Simulation summary

WB4 (No. 194), temperature: 600, bands: hse06 by Boltzmann transport with scattering in proportion to the density of states (r²SCAN's bands fitted to HSE06's, with spin-orbit coupling) -> Seebeck coefficient without doping at 600 K, with scattering in proportion to the density of states -33 μV/K